First-principles data

CoTi2O5 in Cmc21 by r²SCAN+U => bulk modulus 183 GPa
NiAs-type titanium arsenide in P63/mmc by r²SCAN+rVV10 => bulk modulus 128 GPa
orthorhombic Sc4PS2 in Cmcm by r²SCAN+rVV10 => bulk modulus 103 GPa
Mg2CdZn2Se5 in Imm2 by r2SCAN => bulk modulus 55 GPa